DFT results

| Compound | Space group | Method | Result |
|---|---|---|---|
| Sc₈C₃O₄N | R3̄m | r2SCAN | elastic constant C11 377 GPa; elastic constant C12 91.0 GPa; elastic constant C13 84.2 GPa; elastic constant C33 358 GPa; elastic constant C44 127 GPa; elastic constant C14 12.2 GPa |
| MgNi8 | I4/mmm | r2SCAN | on-site magnetic moment m_Mg -0.04 μ_B |